{"formula": "oxygen vacancy near the a-ZrO2/a-SiO2 interface", "case": "a-ZrO2 side, 3.0 Å from interface 2, site with 4 Zr nearest neighbors", "xc": "HISS", "remark": "one site in one model; a metastable level in HSE06; the glass itself may hold the carrier; the same calculation in HSE06 missed its lab check", "ε(+1/0) − E_VBM, a-ZrO2 [eV]": 5.07}
{"formula": "oxygen vacancy near the a-ZrO2/a-Al2O3 interface", "case": "within non-crystalline Al2O3, 5.2 Å from interface no. 1", "xc": "r2SCAN", "remark": "one site in one model; a metastable level in HSE06; the same calculation in HSE06 missed its lab check", "ε(+1/0) − E_VBM, a-ZrO2 [eV]": 1.75}